{"formula": "C6H10N4", "sg": "P2_1/c, monoclinic", "xc": "r2SCAN+rVV10 shifted to the HSE06 gap", "refractive index at long wavelengths": 1.87, "electronic permittivity": 3.50, "refractive index at 589 nm": 1.93, "birefringence at long wavelengths": 0.367, "birefringence at 589 nm": 0.433, "Abbe number": 18}
{"formula": "Rb2SrPaSe4", "sg": "P2/m, monoclinic", "xc": "r2SCAN+rVV10 shifted to the HSE06 gap", "refractive index at long wavelengths": 2.09, "electronic permittivity": 4.37, "refractive index at 589 nm": 2.18, "birefringence at long wavelengths": 0.104, "birefringence at 589 nm": 0.131, "onset of direct absorption at 1 per μm [eV]": 2.64}